We ran PBEsol+DMFT on the CCoLa(010) surface (space group P21/c) (slab thickness = 9.4 Å) and found that its maximum dynamically screened moment of a d shell in the paramagnetic state is 0.157 μB, its maximum short-time (τ = 0) d-shell moment is 1.460 μB and its quasiparticle mass enhancement 1/Z is 1.176.

We ran HSE06 on the IrPdSi2(110) surface (space group P21/m) (slab thickness = 8.8 Å) (remark: doubtful: it includes the strain energy of another functional's geometry) and found that its E_surf is 2.02 J/m2.

We ran HSE06 on the Al2As2In3P3(100) surface (space group Imm2) (slab thickness = 6.1 Å) and found that its E_surf is 0.76 J/m2.

When Bi3SbSeTe5 (space group Pm) is calculated with HSE06+D3, the calculated bandgap is 0.60 eV.